DFT results

| Crystal | Symmetry | System | Method | Remark | Result |
|---|---|---|---|---|---|
| In2MgS4 | P-42m | - | r2SCAN meta-GGA | - | mean high-frequency relative permittivity 4.901; long-wavelength refractive index n∞ averaged over polarisation directions 2.214; Δn (ne − no) -0.082 |
| Lu2TeSeH2 | P-6m2 | 1 + 1 superlattice | r2SCAN meta-GGA | - | mean high-frequency relative permittivity 9.147; long-wavelength refractive index n∞ averaged over polarisation directions 3.024 |
| BHg2LiSe4 | I-4 | - | SG4 | doubtful | mean high-frequency relative permittivity 9.777; long-wavelength refractive index n∞ averaged over polarisation directions 3.127 |
| MgCd2Be2Te5 | I-4m2 | - | r2SCAN+D3(BJ) | - | mean high-frequency relative permittivity 6.720; long-wavelength refractive index n∞ averaged over polarisation directions 2.592; Δn (ne − no) 0.018 |
| F2FrK | R-3m | - | DFT-LDA | - | mean high-frequency relative permittivity 2.395; long-wavelength refractive index n∞ averaged over polarisation directions 1.548; Δn (ne − no) -0.034 |
| CuAg2Al3S6 | C2 | - | r2SCAN meta-GGA | - | mean high-frequency relative permittivity 5.528; long-wavelength refractive index n∞ averaged over polarisation directions 2.351 |
| C2CuNa | P4/mmm | +0.5% uniaxial strain along [100] | r2SCAN+D4 | doubtful | mean high-frequency relative permittivity 4.601; long-wavelength refractive index n∞ averaged over polarisation directions 2.145 |
| AlInMgSe4 | I-4 | - | r2SCAN+D4 | - | mean high-frequency relative permittivity 5.370; long-wavelength refractive index n∞ averaged over polarisation directions 2.317; Δn (ne − no) 0.037 |